At the r2SCAN+rVV10 level, Y3Te2Se in I4/mmm shows an Y-4d N(E_F) per eV per Y atom of 0.86, a Te-5s N(E_F) per eV per Te atom of 0.009, a Te-5p N(E_F) per eV per Te atom of 0.083 and a Se-4p N(E_F) per eV per Se atom of 0.047.